{"compound": "Na3CuO2", "space_group": "Ibam", "system": "-0.8% isotropic strain within the (001) plane", "method": "PET-OMat-S (machine-learned potential)", "atomic volume [Å³/atom]": 13.9}